We ran PET-OMat-S (machine-learned potential) on CoPdPt7 in Fmm2 and found that its θ_D^el is 253.1 K.